Calculated properties

## Gd1 Hg1 Ni2 (space group Pmma, No. 51)
r2SCAN results
V/N: 17.5 Å^3/atom

## Ni1 Pd1 Zn2 (space group Fm-3m, No. 225)
r2SCAN results
nickel 3d density of states at the Fermi energy per eV per nickel atom: 0.86
palladium 4d density of states at the Fermi energy per eV per palladium atom: 0.30
zinc 3d density of states at the Fermi energy per eV per zinc atom: 0.008

## Co1 La2 Mg1 Sb1 (space group P4/mmm, No. 123)
r²SCAN+rVV10 results
remark: metallic, and in good metals electrons carry most of the heat
bulk modulus divided by modulus of rigidity: 1.62
longitudinal sound velocity: 4.21 km s⁻¹
shear sound velocity: 2.45 km s⁻¹
average acoustic velocity: 2.72 km s⁻¹
Debye characteristic temperature: 273 K
minimum lattice thermal conductivity: 0.58 W/m·K

## Mn1 O6 Sn1 Sr2 (space group P4/mmm, No. 123)
r²SCAN+U results
calculated Eg (direct): 0.62 eV
calculated fundamental gap including spin–orbit effects: 0.61 eV